Calculated properties

crystal	symmetry	system	theory	remark	result
the aqueous cleavage of the Si-O bond of Si(OH)3-OSiH3 (a cluster model of SiO2) by water	-	no further explicit waters, etchant at 1 mol/L, associative path	ωB97M-V/C-PCM//B3LYP-D4	this method missed its lab check; the change with temperature is unreliable	log₁₀(k_TST/s⁻¹) per bond (pure H₂O, 80 °C) -9.0; log₁₀(k_TST/s⁻¹) per bond (pure H₂O, 160 °C) -6.0
Si substituting for Al at the Σ3 (111)[1-10] symmetric tilt grain boundary in CsCl-type RhAl	-	one solute atom per 0.61 nm²	DFT (r2SCAN)	not checked against measurements	segregation energy at the most stable site, relative to a substitutional site in bulk RhAl (negative = favorable segregation) -0.67 eV
wurtzite GaN with silicon substituted on 6.25% of cation sites and a compensating cation-vacancy concentration of 2.08% of cation sites	-	no applied stress, one SQS realization with cell contents Ga₄₄Si₃N₄₈	DFT (r2SCAN)	not checked against measurements	electromechanical coupling factor kt² 1.5 %
cubic Cu (copper)	Fm3̄m	substitutional Ni on the Cu site at the (111) extrinsic stacking fault	DFT (r2SCAN)	-	Bader charge of Ni at the site nearest the fault plane -0.08 e; nearest-neighbour distance of Ni at the site closest to the fault plane 2.517 angstrom; Bader charge on Ni in the bulk-like region far from the fault -0.08 e; Ni nearest-neighbour distance far from the fault plane 2.516 angstrom; relaxation volume Ω_rel in the bulk-like region distant from the fault -1.3 Å³
amorphous Si₃N₄ with 4.3×10¹⁴ cm⁻² NH₂ and 4.3×10¹⁴ cm⁻² NH	-	reaction N-[C2H6ClSi]* + MoO2Cl2 → N-MoOCl2(O[C2H6ClSi])* at a full inhibitor layer of dichlorodimethylsilane (bound by SiMe2Cl2 + H* → SiC2H6Cl* + HCl; 2.6 per nm²), 10 Pa gas pressure, 1.16 nm² cell	transition-state theory on HSE06-D3(BJ)//r2SCAN+rVV10	not checked against measurements; an unconfirmed saddle; its edge-sharing tetrahedra may be unusually reactive; one patch of a glass that a learned potential made; the slab has a lower form; with estimated vibrations	log₁₀ of the net reaction rate per surface site (s⁻¹) at 250 °C, side reactions ignored -16.7; log₁₀ of the net reaction rate per surface site (s⁻¹) at 400 °C, side reactions ignored -13.4; log₁₀ of the net reaction rate per surface site (s⁻¹) at 550 °C, side reactions ignored -11.3
amorphous Al₂O₃ with 7.2×10¹⁴ OH/cm²	-	reaction O-[C4H12NSi]* + MoCl5 → O-MoCl4* + [C4H12NSi]Cl at a full inhibitor layer of bis(dimethylamino)dimethylsilane (bound by SiMe2(NMe2)2 + H* → SiC4H12N* + C2H7N; 1.8 per nm²), 10 Pa gas pressure, 1.11 nm² cell	transition-state theory on rev-vdW-DF2//r2SCAN+rVV10	not checked against measurements; an unconfirmed saddle; one patch of a glass that a learned potential made; other bonds change too; the slab has a lower form; with estimated vibrations	log₁₀ of the net reaction rate per surface site (s⁻¹) at 250 °C, side reactions ignored -8.3; log₁₀ of the net reaction rate per surface site (s⁻¹) at 400 °C, side reactions ignored -7.0; log₁₀ of the net reaction rate per surface site (s⁻¹) at 550 °C, side reactions ignored -6.1
Hf(NMe2)4 adsorbed on Ru(0001), with a quarter layer of O in hcp hollows (2×2)	-	molecular adsorption, coverage 0.99 nm⁻²	rev-vdW-DF2	not checked against measurements	binding energy to the surface (negative if bound) -2.67 eV
amorphous indium zinc oxide with an atomic In:Zn ratio of 1:1	-	In atom (bonded to 6 O at 2.11 to 2.23 Å), non-defective cell, melt-quench realization 3	r2SCAN with semicore states	such values missed their lab check, which had only other elements; a learned potential made the glass; the sign means little, as η is near 1	indium-115 quadrupolar coupling C_Q -140 MHz
freestanding (001)-oriented Hf₀.₅Zr₀.₅O₂ thin film 6 cation layers thick, cut from the ferroelectric orthorhombic Pca2_1 phase	-	polar axis c, Hf and Zr in alternate planes, in-plane lattice relaxed, with areas as cut, with 1 × (OH⁻ added on the positive face and H⁺ added on the negative face) per 26 Å² cell	HSE06 on r2SCAN+rVV10 geometries	not checked against measurements; sensitive to the arrangement of H	vacuum level difference between the polar faces (positive minus negative) 0.25 eV
amorphous InGaZnO4 of low density (5.24 g/cm³)	-	Ga atom (bonded to 4 O at 1.80 to 1.94 Å), defect-free, quenched sample 1	DFT (r2SCAN)	such values missed their lab check; a learned potential made the glass	⁷¹Ga quadrupolar coupling constant C_Q 18.8 MHz; quadrupolar asymmetry parameter ηQ 0.46
gas-phase dissociative ionization e⁻ + Hf(SiMe3)Cl3 → Hf(SiMe3)Cl2 + Cl⁺ + 2 e⁻	-	-	PBE0-D3(BJ)//ωB97X-D3(BJ)	not checked against measurements	thermochemical threshold at 0 K 18.47 eV
otherwise H-covered Si(001)-2×1 with rebonded SB steps	-	reaction Br* + H* → HBr(g) (recombinative desorption) at the two atoms of the upper terrace's last dimer (Ge-Br and Ge-H), 4.73 nm² cell	HSE06-D3(BJ)//r2SCAN+rVV10 with a CCSD(T) cluster correction	not checked against measurements	overall reaction energy, products separated 2.29 eV; reaction energy with products still adsorbed 2.01 eV; desorption energy of the volatile product 0.28 eV
diamond cubic silicon	Fd3̄m	vanadium at an interstitial site, charge +2, spin 3/2, about Td symmetry, nucleus: V with 10 Si at 2.47 to 2.76 Å, part of the defect and with the most spin	DD-PBE0 on HSE06 geometries	-	spin density integrated over the atom's Voronoi cell 2.151 electrons
breaking of the Si-Ge bond in a cluster model of SiGe, SiH(GeH₃)₂-GeH₃, on reaction with HF₂⁻ in the aqueous phase	-	3 extra explicit H2O, [etchant] = 1 M, associative pathway	LC-ωPBE-D3(BJ)/SMD//B3LYP-D4	this method missed its lab check; the change with temperature is unreliable; rough, as its top isn't a saddle; ωB97M-V's barriers for Ge and SiGe are far above those from measured etch rates	common logarithm of the transition-state theory (TST) rate per bond per second in 1 molar etchant at 80 °C -5.8
reaction Ru(tmm)(CO)3* → Ru(tmm)(CO)2* + CO* on Al-terminated RuAl(100)	-	tmm: trimethylenemethane	harmonic transition-state theory on optB88-vdW//rev-vdW-DF2	the same calculation in rev-vdW-DF2 missed its lab check on barriers; DFT didn't follow the whole path	log10(kf/s⁻¹) at 200 °C 7.5; log10(kf/s⁻¹) at 300 °C 8.2; log10(kf/s⁻¹) at 400 °C 8.8; log10 γ at 300 °C, γ = reaction probability per gas-surface collision 0.0
amorphous carbon-doped silicon oxide (SiCOH) with a methyl/Si molar ratio of unity (represented by Si₂₂C₂₂O₃₃H₆₆)	-	reaction Si-O + HCl → Si-Cl + H-O of one molecule with one Si-O bond, one representative site, d(Si–O) = 1.63 Å, ∠Si–O–Si = 133°, attacked Si bound to 3 O + 1 C, leaving O to 2 Si	PBE0-D3(BJ) on r2SCAN+rVV10 geometries	the glass is a bond-switching model	calculated electronic gap of the cell at k = 0 before the gas molecule enters 7.60 eV; calculated zone-centre energy gap of the cell before the neighbouring molecule reacts 7.63 eV; calculated band gap Eg at Γ for the transition structure 7.10 eV; calculated zone-center band gap of the reacted supercell 7.59 eV